Calculated properties

| Compound | Case | Method | Remark | (+2/+1) charge transition level above the VBM of amorphous ZrO2 [eV] | (+2/+1) charge transition level below the CBM of amorphous ZrO2 [eV] | (+2/+1) charge transition level above the VBM of amorphous Al2O3 [eV] | (+2/+1) charge transition level below the CBM of amorphous Al2O3 [eV] |
|---|---|---|---|---|---|---|---|
| an O vacancy near the interface of amorphous ZrO2 on amorphous Al2O3 | 4.1 Å into the amorphous Al2O3 from interface 1, at a site bonded to 3 Al | hybrid DFT (HSE06) | one site in one model; a nearby site is lower; a lower state of another sort isn't counted; includes a wider rearrangement of the stack; not converged with the cell's size; a lower structure may be missing; this method missed its lab check | 4.17 | 0.89 | 4.08 | 1.35 |